LDA gives In2AsP in P4/mmm (+1.5% shear strain between [001] and [110]) a calculated band gap of 0.0 eV. SOGGA gives MoIrNi in P2_1/m (-1% biaxial strain in the (001) plane) a calculated band gap of 0.0 eV. HSE06 gives C5FeTe5 in C2/c a calculated band gap of 1.0 eV. GW (G₀W₀@PBEsol) predicts that cubic Pt3Al has a calculated band gap of 0.0 eV.